Simulation summary

DFT-r2SCAN run on GePt₂SiTi₂ (#6) finished: energy separation between the two highest valence bands = 0.00 eV